| formula | space group | system | functional | remark | CBM depth below vacuum [eV] | experiment |
|---|---|---|---|---|---|---|
| InAlPAs | R3m | (11-20) face, 8.2-Å-thick slab | PBE+D3(BJ) | - | 4.0 | - |
| Tl2Ti2AsPSe10 | Cm | two-dimensional crystal, layer count 2 | r²SCAN+rVV10 | - | 4.9 | - |
| Ruddlesden-Popper Ba2PbO4 | I4/mmm | (001) surface, 6.6 Å film | HSE06@PBE | - | 2.1 | - |
| antifluorite Na2Se | Fm-3m | (110) surface, 4.8 Å film | HSE06@PBE | - | 2.1 | - |
| Si2CGe | Pmc21 | (110) face, 15.1-Å-thick slab | PBE | - | 4.2 | - |
| potassium scandium bromide (KScBr4) | Cmmm | (010) face, 5.3-Å-thick slab | PBE | - | 3.9 | - |
| scandium indium nitride (Sc2InN3) | P-3m1 | (10-10) face, 11.1-Å-thick slab | PBEsol | - | 3.4 | - |
| GeSiN2O | Cc | (010) face, 11.2-Å-thick slab | HSE06@PBE | - | 3.6 | - |
| indium gallium selenide (InGa5Se6) | Cm | two-dimensional crystal, layer count 2 | PBE+D3(BJ) | doubtful | 4.1 | - |
| Ga2AlPAs2 | Imm2 | (010) face, 17.8-Å-thick slab | r2SCAN | - | 4.3 | - |
| Mg2ZnSi3N6 | Cm | (010) face, 4.6-Å-thick slab | PW91 | - | 4.0 | - |
| Ba2Sn | Pnma | (010) surface, 11.4 Å film | HSE03 | - | 2.1 | - |
| Ge | P43212 | (001) surface, 9.0 Å film, hydrogen-capped | PBE | - | 3.8 | - |
| Ga2TeSe | P3m1 | sheet, 1 layer | r2SCAN | doubtful | 3.6 | - |
| SnGeSSe | Pmc21 | (110) surface, 5.8 Å film | PBEsol | - | 3.6 | - |
| Ruddlesden–Popper LiLaTiO4 | - | (100) face, 7.5-Å-thick slab | r2SCAN | - | 2.0 | - |
| In4Te2SeS | - | two-dimensional crystal | revPBE+D3(BJ) | doubtful | 3.9 | - |
| ordered GaSe0.5S0.5 | P63mc | two-dimensional crystal, 1 layer thick | HSE06@PBE | doubtful | 3.6 | - |
| zirconium oxide | P42/nmc | (100) face, 16.3-Å-thick slab | LDA | - | 2.7 | ZrO2 (phase not stated): electron affinity 2.5 eV |
| corundum-type gallia | - | (0001) face, 6.7-Å-thick slab | PBEsol+D3 | - | 3.9 | Ga2O3 (C2/m): electron affinity 4 eV (approximate) |
| ordered CdI1.5Cl0.5 | R-3m | two-dimensional crystal, 1 layer thick | MS2 | - | 3.9 | - |
| trilithium antimonide | Fm-3m | (110) face, 9.3-Å-thick slab | optB88-vdW | - | 3.0 | Li3Sb (hexagonal, P63/mmc): electron affinity 2.9 eV (n-type photocathode) |
| beta-carborundum | - | (110) face, d_slab = 9.2 Å, hydrogen termination | r2SCAN | - | 2.9 | - |
| GeBi2Te4 | R3m | two-dimensional crystal, 1 layer thick | r2SCAN | doubtful | 4.2 | - |
| hafnium tin sulfide (HfSnS4) | C2/m | two-dimensional crystal, layer count 2 | PBE+D3(BJ) | - | 6.2 | - |
| ordered GaAs0.8Sb0.2 | R3m | (11-20) face, 8.3-Å-thick slab | AM05 | - | 3.7 | - |
| Mg2Zn3O5 | C2/m | (100) surface, 6.8 Å film | PBE | - | 3.9 | - |
| CuPt-ordered GaP0.5As0.5 | R3m | (11-20) face, 5.9-Å-thick slab | HSE06@PBE | - | 4.7 | - |
| tin(IV) oxide | P3121 | (0001) face, 8.5-Å-thick slab | HSE06@PBE | - | 5.6 | SnO2 (P42/mnm): electron affinity 4.8 eV |
| KSbSe2 | P2/c | (001) surface, 6.3 Å film | PBE | - | 3.8 | - |
| AlSb | F-43m | (110) surface, 17.6 Å film | rSCAN | - | 4.2 | electron affinity 3.65 eV (single crystal, (110) face, photoelectric threshold minus gap) |
| magnesium zinc sulfide (MgZn2S3) | R3m | (11-20) face, 3.8-Å-thick slab | HSEsol | - | 2.8 | - |